Computed values

RbMgSb (space group #129) was studied in PBEsol, where its Debye temperature (elastic) equals 195.2 K.